Calculated properties

Task: estimate the rev-vdW-DF2 result for the reaction MoHCp(CO)3* → MoH(cyclo[CCHCHCHCH])(CO)3* + H* on Mo(110) precovered with 11.4 H per nm² (1.75 nm² cell) (remark: this method missed its lab check on clean surfaces' barriers; the barrier may be far too high, as the path may not begin at the reactant's lowest pose; it binds differently on the clean surface).
Answer: E_TS(covered) − E_TS(clean), both relative to the gas phase 1.09 eV

Task: estimate the optB88-vdW//rev-vdW-DF2 result for adsorbed N2H4 → adsorbed NH2NH + adsorbed H on Ru(0001) bearing 3.1 Me-amd ligands per nm² (1.59 nm² cell, Me-amd: N,N'-dimethylacetamidinate) (remark: the same calculation in rev-vdW-DF2 missed its lab check on clean surfaces' barriers; the clean surface's cell may differ in width).
Answer: E_TS(covered) − E_TS(clean), both relative to the gas phase 0.91 eV

Q: What does rev-vdW-DF2 give for the reaction RuCp2* → Ru(Cp)* + (Cp)* on Al-terminated RuAl(100) precovered with 16.1 H per nm² (1.61 nm² cell) (remark: this method missed its lab check on clean surfaces' barriers; the saddle is mainly another motion than the bond's breaking; it binds differently on the clean surface; the clean surface's value is doubtful)?
A: The E_TS(covered) − E_TS(clean), both relative to the gas phase is -1.46 eV.

Q: What does r2SCAN+rVV10//rev-vdW-DF2 give for the reaction Rh(C2H4)2(acac)* → Rh(CH3C(O)CHC(CH2)O)(C2H4)2* + H* on Rh(211) precovered with 4.5 Si per nm² (1.78 nm² cell, acac: acetylacetonate) (remark: the same calculation in rev-vdW-DF2 missed its lab check on clean surfaces' barriers; the slab's lower magnetic state isn't used; it binds differently on the clean surface)?
A: The E_TS(covered) − E_TS(clean), both relative to the gas phase is -0.12 eV.

Task: estimate the RPBE//rev-vdW-DF2 result for HCOOH(ad) → HCOO(ad) + H(ad) on EtCp/Ir(111) (EtCp precoverage 1.2 × 10¹⁴ cm⁻²) (lateral cell area: 1.61 nm²) (remark: the clean surface's cell may differ in width).
Answer: E_TS(covered) − E_TS(clean), both relative to the gas phase 0.00 eV

Task: estimate the optB88-vdW//rev-vdW-DF2 result for the reaction SiH2Cl2* → SiH2Cl* + Cl* on Si-terminated CoSi2(111) precovered with 1.3 iPr-amd per nm² (1.49 nm² cell, iPr-amd: N,N'-diisopropylacetamidinate) (remark: the same calculation in rev-vdW-DF2 missed its lab check on clean surfaces' barriers; the clean surface was searched harder than the layer; the clean surface's cell may differ in width).
Answer: E_TS(covered) − E_TS(clean), both relative to the gas phase 0.04 eV

Task: estimate the rev-vdW-DF2 result for WF6* → WF5* + F* on H-precovered, Si-terminated tetragonal WSi2(112) (7.2 H/nm²) (lateral cell area: 1.24 nm²) (remark: this method missed its lab check on clean surfaces' barriers; the layer rearranges into a higher form than its reference, and a lower one may exist; only an estimate, as no saddle converged; the clean surface's value is doubtful; it binds differently on the clean surface).
Answer: E_TS(covered) − E_TS(clean), both relative to the gas phase 0.64 eV

Task: estimate the r2SCAN+rVV10//rev-vdW-DF2 result for H loss from SiH3Cl* to give SiH2Cl* and H* on the Si-terminated (110) facet of Mo3Si already carrying 7.4 Br adatoms per nm² (lateral cell area: 1.35 nm²) (remark: the same calculation in rev-vdW-DF2 missed its lab check on clean surfaces' barriers; the layer rearranges into a higher form than its reference, and a lower one may exist; it binds differently on the clean surface).
Answer: E_TS(covered) − E_TS(clean), both relative to the gas phase 2.09 eV

Task: estimate the r2SCAN+rVV10//rev-vdW-DF2 result for the reaction SiH3CH3* → CH3* + SiH3* on Co/Si-terminated CoSi(100) precovered with 4.3 PF3 per nm² (1.17 nm² cell) (remark: the same calculation in rev-vdW-DF2 missed its lab check on clean surfaces' barriers; the slab's lower magnetic state isn't used; the clean surface's value is doubtful).
Answer: E_TS(covered) − E_TS(clean), both relative to the gas phase 0.47 eV

Q: What does RPBE//rev-vdW-DF2 give for the reaction TaCl5* → TaCl4* + Cl* on Al-terminated Al3Ta(110) precovered with 7.2 Cl per nm² (lateral cell area: 1.4 nm²) (remark: the barrier may be far too high, as the path may not begin at the reactant's lowest pose; the surface itself rearranges; counts from the reactant's rearranged layer; may include a further rebuilding of the surface; DFT didn't follow the whole path; it binds differently on the clean surface)?
A: The E_TS(covered) − E_TS(clean), both relative to the gas phase is 3.20 eV.

Q: What does rev-vdW-DF2 give for the reaction Ni(CH2CHCH2)(Cp)* → Ni(Cp)* + CH2CHCH2* on Al/Ni-terminated NiAl(110) precovered with 10.7 H per nm² (lateral cell area: 0.94 nm²) (remark: this method missed its lab check on clean surfaces' barriers; DFT didn't follow the whole path; the clean surface's value is doubtful)?
A: The E_TS(covered) − E_TS(clean), both relative to the gas phase is -0.30 eV.

Q: What does r2SCAN+rVV10//rev-vdW-DF2 give for the SiH3Cl* → SiH2Cl* + H* step on IrSi(011) with Si termination, axes b < a < c, and 10.2 F per nm² preadsorbed (lateral cell area: 1.57 nm²) (remark: the same calculation in rev-vdW-DF2 missed its lab check on clean surfaces' barriers; the layer has a lower arrangement that the search missed; the saddle has no imaginary mode on a rigid slab; the surface itself rearranges; counts from the reactant's rearranged layer; the top may be too high, as its layer is in a higher form than the reactant's; the search may have missed a lower arrangement of the layer; may include a further rebuilding of the surface; DFT didn't follow the whole path; the clean surface's value is doubtful)?
A: The E_TS(covered) − E_TS(clean), both relative to the gas phase is 0.02 eV.